{"formula": "tetragonal SrPdAuAsBi", "sg": "P4/nmm, no. 129", "xc": "HSEsol", "volume [Å³/atom]": 23.2}
{"formula": "trigonal TaZr2Ba3O9", "sg": "P-3m1, no. 164", "case": "Cl substituting for O (ClO) (next to 2 Zr), sublattice concentration 1/18", "xc": "r2SCAN", "average DOS within approximately ±0.4 eV of the Fermi level [states/eV per atom]": 0.218}
{"formula": "Mn3PtN", "sg": "P-4m2", "xc": "N12", "average DOS within approximately ±0.4 eV of the Fermi level [states/eV per atom]": 0.904, "maximum local spin moment [μB]": 3.081}
{"formula": "tetragonal Ni3Pt2", "sg": "I4/mmm, no. 139", "case": "(110) surface plane, 5.7 Å slab", "xc": "r2SCAN+rVV10", "work function Φ [eV]": 5.27}